compound, space group, case, lab value, functional, result
trigonal Ni2In2Bi, "P-3m1, no. 164", (0001) facet, -, "PET-MAD, on a structure that it relaxed and DFT didn't", "E_ads(H) (MLIP relaxation and energy) 0.09 eV; ΔE_ads of CO (ML potential for both geometry optimisation and energy) -0.64 eV; ΔE_H* − ΔE_CO* (ML potential, structure optimized with the same potential) 0.73 eV"
monoclinic Be3ZnPo2Te2, "Pm, no. 6", -, -, r2SCAN+rVV10, mean atomic volume 25 A^3/atom
tetragonal LaPt2Si2, "P4/nmm, no. 129", (201) facet, -, DFT-r2SCAN, surface energy per unit area 1.4 J/m²
hexagonal Na2O2 (sodium peroxide), "P6_3/mmc, no. 194", -, -, DFT-r2SCAN, net magnetization 0.0 μ_B/atom
rhombohedral Ca3O2(OH)2, "R-3m, no. 166", -, -, DFT-r2SCAN, computed minimum direct band gap 4.83 eV
orthorhombic LaIrIn, "Pnma, no. 62", -, -, DFT-r2SCAN, enthalpy of formation -0.8 eV/atom
orthorhombic LaLuTe3, "Cmcm, no. 63", -, -, DFT-PBE, mean atomic volume 33 A^3/atom
ScPS, Pnma, -, -, DFT-r2SCAN, enthalpy of formation -1.5 eV/atom
rhombohedral InAlS3, "R3m, no. 160", -, -, DFT-HSE06, computed minimum direct band gap 2.76 eV; volumetric mass density 3.40 g/cm³
monoclinic Na3BaLaO4, "Pm, no. 6", -, -, DFT-r2SCAN, net magnetization 0.0 μ_B/atom
LaScSi, I4/mmm, (001) surface, -, DFT-r2SCAN, E_vac − E_F 2.3 eV
Ge(111) with mixed Cl/N/NC termination (1/3 ML each), -, -, -, r2SCAN, IE 7.00 eV; electron affinity χ_s 6.65 eV
EuF3, Cmcm, -, EuF3 (Pnma): density 6.79 g/cm³, DFT-r2SCAN, volumetric mass density 6.83 g/cm³; energy relative to the most stable decomposition products 20 meV/atom; energy of cohesion 5.18 eV/atom
monoclinic NbS3 (niobium trisulfide), "P2_1/m, no. 11", -, -, optB86b-vdW, net magnetization 0.0 μ_B/atom
"MoS2: monolayer MoS2 with 1 Cl and 1 H added, and 1 S removed, structure 6065c4", -, -, -, PBEsol, energy relative to the starting structure -0.39 eV
rhombohedral BaZrF6 (barium hexafluorozirconate), "R-3, no. 148", -, -, DFT-r2SCAN, net magnetization 0.0 μ_B/atom